Calculated properties

rVV10 gives trigonal Zr2VS6 (P-31m) a magnetic moment per atom of 0.1 μB per atom.

r2SCAN gives tetragonal InAuNi2 (P4/mmm) (using the Pd2AuIn cell parameters) a magnetic moment per atom of 0.0 μB per atom.

PBEsol gives RhCu3 (Pmmm) (on the lattice of AuCu3) a magnetic moment per atom of 0.1 μB per atom.

PBEsol gives tetragonal Au2Ti (I4/mmm) (under biaxial strain of +1.2% in the (100) plane) a magnetic moment per atom of 0.1 μB per atom.

LDA (VWN) gives FeNi2MgN (P4/mmm) a magnetic moment per atom of 0.3 μB per atom.

r²SCANh predicts that NiO (R-3m) (-3% uniaxial strain along [1-100], other dimensions held) has a magnetic moment per atom of 0.0 μB per atom.

PBEsol gives orthorhombic Ru2Cr (Cmmm) (using the CrAu2 cell parameters) a magnetic moment per atom of 0.0 μB per atom.

LDA predicts that Nb3VAu4 (I4/mmm) has a magnetic moment per atom of 0.0 μB per atom.

PBEsol gives Ti3Mn2Ru (P4/mmm) a magnetic moment per atom of 0.2 μB per atom.

r2SCAN gives rhombohedral IrSrF6 (R-3) (remark: doubtful: it relaxed to a cell whose proportions differ from the given one's by over 8%) a magnetic moment per atom of 0.1 μB per atom.

HSE06 predicts that Cs2RuClBr5 (I4mm) has a magnetic moment per atom of 0.2 μB per atom.

LDA predicts that tetragonal Al3CoIr2 (P4/mmm) has a magnetic moment per atom of 0.0 μB per atom.